tetragonal InMnRh2 [P4/mmm] by r²SCAN → magnetization 0.90 T, spin polarization at the Fermi level 16 %
monoclinic Br8CsCuFe2 [C2/m] by r²SCAN+U+rVV10 → hole eff. mass (a direction) 8.1 m_0, hole effective mass along b 19 m_0, hole effective mass perpendicular to the ab plane 44 m_0
CsTbCdSe3 [Cmcm] by r²SCAN+rVV10 → band center ε_4p − E_VBM of occupied Se states -1.63 eV
Y5Au4In [P4/mmm] by r²SCAN → main component Vzz of the EFG tensor at In -6.19 ×10²¹ V/m², asymmetry parameter of the electric field gradient at In 0.00, magnitude of the In quadrupole coupling constant 115 MHz, highest In NQR frequency 19.2 MHz
hexagonal Fe3MnTa2 [P63/mmc] by r²SCAN → C_abs/V of a small sphere in water (400–700 nm) 12 μm²/μm³, C_abs/V of a small sphere in water (700–1350 nm) 3.4 μm²/μm³
BaTiS3 [Pnma] by r²SCAN → electron effective mass along the b axis 0.25 m_0, electron effective mass along c 0.36 m_0, electron effective mass along a 0.37 m_0
triclinic C4K3N4O2Tc [P-1] by r²SCAN → compression modulus 21 GPa
rhombohedral AsSe3Te4Y8 [R-3m] by r²SCAN+rVV10 → C_abs/V of a small sphere in water (400–700 nm) 27 μm²/μm³, C_abs/V of a small sphere in water (700–1350 nm) 10 μm²/μm³